[DFT-PBEsol] ZnCN2 [R-3m, no. 166]: mean electron mass = 0.69 m_e
[DFT-PBEsol] BaMnSO [P2_1/m, no. 11]: mean electron mass = 0.93 m_e
[DFT-PBEsol] CsScTe2 [R-3m, no. 166]: mean electron mass = 0.49 m_e
[DFT-r2SCAN] Ag2B2Te2SSe [C2]: mean electron mass = 0.25 m_e
[GAM] HfSe2I2 [C2/m, no. 12]: mean electron mass = 0.99 m_e
[TASK] CdHgZn2Se4 [P3m1, no. 156]: mean electron mass = 0.13 m_e
[DFT-PBEsol] Sr2BiTaO6 [Fm-3m, no. 225]: mean electron mass = 0.57 m_e
[DFT-HSE06] BaCa2Bi2 [P-3m1, no. 164] (remark: doubtful): mean electron mass = 0.47 m_e